Crystal; Space group; Case; Method; Remark; Result
TiMoP; Pmn21; +2.4% biaxial strain in the (001) plane, other dimensions held; LDA; -; density of states N(E) averaged over approximately E_F ± 0.4 eV 0.611 states/eV per atom
Ag3CdNiSe4; P-43m; no spin; revPBE; doubtful: it includes the strain energy of another functional's geometry; energy with respect to the ferromagnetically initialized state 29.88 meV per Ni atom